Calculations on N_O-F complex near the a-SiO₂/a-InGaZnO₄ interface (6.5 Å into the amorphous InGaZnO4 from interface 1) with DFT-HSE06 (remark: one site in one model; its depth differs with its charge; not checked against measurements) yield an E_b (positive if bound) vs. interstitial F 5.1 Å into amorphous InGaZnO₄, E_F at the conduction band minimum of amorphous InGaZnO₄ of 0.41 eV.